Simulation summary

Crystal & Case & Method & Remark & Change in adsorption energy from the clean surface (positive if weaker) [eV] \\
\hline
BH$_{2}$* on Ir(211) at an acac precoverage of 1.6 nm⁻² & 1.82 nm² cell, acac: acetylacetonate & r2SCAN+rVV10//rev-vdW-DF2 & the same calculation in rev-vdW-DF2 missed its lab check on clean surfaces; the layer rearranges into a lower form than its reference; an adsorbed state may be short-lived; the search may have missed a lower arrangement of the layer; the clean surface's cell may differ in width & 0.10 \\
CH$_{3}$CH$_{2}$OH* on Ru(0001) bearing 1.9 pre-adsorbed 1,3-cyclohexadiene (chd) molecules per nm² & 1.59 nm² cell, chd: 1,3-cyclohexadiene & RPBE//rev-vdW-DF2 & the same calculation in rev-vdW-DF2 missed its lab check on clean surfaces; the clean surface's cell may differ in width & 0.27 \\
Rh(EtCp)(CO)2 adsorbed on Rh(111) precovered with 5.7 NH per nm² & 1.57 nm² cell & RPBE//rev-vdW-DF2 & the same calculation in rev-vdW-DF2 missed its lab check on clean surfaces; it may split as it lands & 1.20 \\
SiHCl$_{3}$ on CoSi(100) with mixed Co/Si termination and a Me-amd precoverage of 3.2 per nm² & 1.56 nm² cell, Me-amd: N,N'-dimethylacetamidinate & optB88-vdW//rev-vdW-DF2 & the same calculation in rev-vdW-DF2 missed its lab check on clean surfaces; a pose with a barely broken bond is lower; an adsorbed state may be short-lived; it may split as it lands; the layer has a lower arrangement that the search missed; the clean surface's cell may differ in width; it binds differently on the clean surface & 0.47 \\
H$_{2}$ on Si-terminated Mo$_{3}$Si(110) with 14.8 preadsorbed Si atoms per nm² & 1.35 nm² cell & rev-vdW-DF2 & this method missed its lab check on clean surfaces; the layer has a lower arrangement that the search missed; it binds differently on the clean surface & 0.30 \\
HI adsorbed on Mo(110) precovered with 1.8 CH2CHCHCH2 per nm² & 1.12 nm² cell & RPBE//rev-vdW-DF2 & the same calculation in rev-vdW-DF2 missed its lab check on clean surfaces; an adsorbed state may be short-lived; the layer has a lower arrangement that the search missed & 0.15 \\
SiH3N(CH3)2 adsorbed on Ru/Si-terminated CsCl-type RuSi(110) precovered with 6.2 CO per nm² & 0.97 nm² cell & RPBE//rev-vdW-DF2 & the same calculation in rev-vdW-DF2 missed its lab check on clean surfaces; the surface itself rearranges; an adsorbed state may be short-lived; it may split as it lands & 1.25 \\
CO on Si-terminated NiSi$_{2}$(111) with 10.4 preadsorbed Si atoms per nm² & 1.15 nm² cell & r2SCAN+rVV10//rev-vdW-DF2 & the same calculation in rev-vdW-DF2 missed its lab check on clean surfaces; it binds differently on the clean surface & 0.11 \\
SiH$_{3}$SiH$_{2}$ on Si-terminated TaSi$_{2}$(10$\bar{1}$2) with 7.9 preadsorbed CH$_{3}$ per nm² & 1.53 nm² cell & rev-vdW-DF2 & this method missed its lab check on clean surfaces; the surface itself rearranges; the layer rearranges into a higher form than its reference, and a lower one may exist; an adsorbed state may be short-lived; the layer has a lower arrangement that the search missed; the clean surface was searched harder than the layer & 0.64 \\
HI adsorbed on Si-terminated tetragonal WSi2(112) precovered with 4.8 Cl per nm² & 1.24 nm² cell & r2SCAN+rVV10//rev-vdW-DF2 & the same calculation in rev-vdW-DF2 missed its lab check on clean surfaces; an adsorbed state may be short-lived & 0.17 \\
Co(acac)2 adsorbed on Si-terminated CoSi2(111) precovered with 4.0 CH3 per nm² & 1.49 nm² cell, acac: acetylacetonate & RPBE//rev-vdW-DF2 & the same calculation in rev-vdW-DF2 missed its lab check on clean surfaces; the surface itself rearranges; it binds differently on the clean surface & 0.90 \\
Ni(iPr-amd)2 adsorbed on Ni/Si-terminated NiSi(111) precovered with 0.6 iPr-amd per nm² & 1.54 nm² cell, iPr-amd: N,N'-diisopropylacetamidinate & optB88-vdW//rev-vdW-DF2 & the same calculation in rev-vdW-DF2 missed its lab check on clean surfaces; the surface itself rearranges; it binds differently on the clean surface & 0.96 \\
Al(dmap)(CH3)2 adsorbed on Al/Ni-terminated NiAl(110) precovered with 2.4 dmap per nm² & 1.64 nm² cell, dmap: 1-dimethylamino-2-propoxide & r2SCAN+rVV10//rev-vdW-DF2 & the same calculation in rev-vdW-DF2 missed its lab check on clean surfaces; the layer has a lower arrangement that the search missed; it binds differently on the clean surface & 0.97 \\
Sc(MeCp)3 adsorbed on Al/Sc-terminated Al3Sc(111) precovered with 6.9 CH3 per nm² & 2.03 nm² cell & rev-vdW-DF2 & this method missed its lab check on clean surfaces; it binds differently on the clean surface & 1.05 \\
H$_{2}$* on Al/Ir-terminated IrAl(110) precovered with 3.9 Al*/nm² & 1.02 nm² cell & RPBE//rev-vdW-DF2 & the same calculation in rev-vdW-DF2 missed its lab check on clean surfaces; it may split as it lands & 0.01 \\
Co(CO)3(NO) adsorbed on Al/Co-terminated CoAl(110) precovered with 4.4 CO per nm² & 0.91 nm² cell & r2SCAN+rVV10//rev-vdW-DF2 & the same calculation in rev-vdW-DF2 missed its lab check on clean surfaces; an adsorbed state may be short-lived; the slab's lower magnetic state isn't used & 0.02 \\